Calculated properties

According to PET-OMat-S (machine-learned potential), Hg_{Ga} in Mn3GaC (space group R-3m) (1 out of 7) has a substitution energy E_sub of 1.3 eV. At the DFT-LDA level, Cr_{Cu} in Heusler TiCu2Al (1 out of 16) (remark: doubtful: it includes the strain energy of another functional's geometry) shows a substitution energy E_sub of 0.7 eV. According to HSE06 hybrid DFT, Mo_{W} (site 1 of 2) in W2Ru5Co (space group Amm2) (1 out of 8) (remark: doubtful: it includes the strain energy of another functional's geometry) has a substitution energy E_sub of 0.1 eV. According to DFT (PBEsol), Au_{Cu} in infinite-layer SrCuO2 (space group P4/mmm) (1 out of 8) has a substitution energy E_sub of 1.2 eV. At the r²SCAN+SOC level, C_{B} in LaNi4B (space group P6/mmm) (1 out of 6) (remark: doubtful: it includes the strain energy of another functional's geometry) shows a substitution energy E_sub of 1.1 eV. At the r²SCAN+D3(BJ) level, Ta_{Hf} in HfZr4Zn5 (space group P4/mmm) (1 out of 4) shows a substitution energy E_sub of 0.9 eV. According to rVV10, Cl_{Se} (site 1 of 2) in 4Hb-TaSe2 (1 out of 24) has a substitution energy E_sub of -0.9 eV. At the mBEEF level, S_{Te} in V2Te (space group P4/nmm) (1 out of 8) (remark: doubtful: it includes the strain energy of another functional's geometry) shows a substitution energy E_sub of -1.4 eV.